Computed values

Crystal	Space group	Method	Result
SrScMg4	F-43m, No. 216	r2SCAN	volume 26.9 Å³/atom
Ti3Co4Ge2Si2	Immm, No. 71	r2SCAN	states at the Fermi level per eV per atom of its element (Ti 3d) 0.61; states at the Fermi level per eV per atom of its element (Co 3d) 0.58; states at the Fermi level per eV per atom of its element (Ge 4s) 0.006; states at the Fermi level per eV per atom of its element (Ge 4p) 0.12; states at the Fermi level per eV per atom of its element (Si 3p) 0.14
Sb(TeO3)Cl	Pnma	HSE06	calculated least direct gap 4.56 eV; calculated band gap with spin-orbit coupling 4.42 eV; calculated least direct gap with spin-orbit coupling 4.48 eV
Na2LiIBr6	P1, No. 1	r2SCAN+rVV10	field gradient Vzz (Li) -0.21 ×10²¹ V/m²; field gradient's asymmetry (Li) 0.30; quadrupole coupling size (Li) 0.203 MHz; highest NQR line (Li) 0.103 MHz; field gradient Vzz (I) -156 ×10²¹ V/m²; field gradient's asymmetry (I) 0.11
Rb2TlCaCl5	P4/mmm, No. 123	HSE06	calculated least direct gap 4.52 eV; calculated band gap with spin-orbit coupling 4.25 eV; calculated least direct gap with spin-orbit coupling 4.25 eV
Sc2Pt2Zn	P4/mbm, No. 127	r2SCAN	interband ε2 (3 eV) 12; interband ε2 (5 eV) 8.0
Ca2AgZn	P4/mmm, No. 123	r2SCAN	interband ε2 (3 eV) 6.3; interband ε2 (5 eV) 3.5
SrCrRhP2	I-4m2, No. 119	r2SCAN	states at the Fermi level per eV per atom of its element (Sr 4d) 0.18; states at the Fermi level per eV per atom of its element (Cr 3d) 0.43; states at the Fermi level per eV per atom of its element (Rh 4d) 0.47; states at the Fermi level per eV per atom of its element (P 3p) 0.24